Compound, Case, Theory, Remark, Energy of the crystal that it was cut from relative to the bulk wurtzite (P63mc) phase [meV per cation]
10-cation-layer free-standing (110) slab of NaCl-type GaN (Fm-3m), adsorbate-free, r2SCAN+rVV10, not checked against measurements, 867.8
5-cation-layer free-standing (110) slab of NaCl-type ZnO (Fm-3m), adsorbate-free, LDA on r2SCAN+rVV10 geometries, not checked against measurements, 216.6